Compound & Case & Functional & Remark & Result \\
\hline
dissociation of adsorbed COOH into adsorbed CO$_2$ and H on Ru(0001) & - & harmonic transition-state theory on r2SCAN+rVV10//rev-vdW-DF2 & the same calculation in rev-vdW-DF2 missed its lab check on barriers & log10 of the forward rate coefficient in s⁻¹ at 200 °C 4.5; log10 of the forward rate coefficient in s⁻¹ at 300 °C 6.0; log10 of the forward rate coefficient in s⁻¹ at 400 °C 7.0; log10 of the reverse reaction rate per site in s⁻¹ at unit coverages and 300 °C 2.8 \\
the reaction Mo((CH3)3CN)2(N(CH3)2)2* → Mo((CH3)3CN)2(N(CH3)2)* + N(CH3)2* on Mo(110) precovered with 4.6 NH per nm² & 1.75 nm² cell & harmonic transition-state theory on RPBE//rev-vdW-DF2 & may be too fast, as any rise to the separated fragments isn't counted; the reactant is unbound in this method, so this means little & log10 of the forward rate coefficient in s⁻¹ at 200 °C 10.0; log10 of the forward rate coefficient in s⁻¹ at 300 °C 10.6; log10 of the forward rate coefficient in s⁻¹ at 400 °C 11.0 \\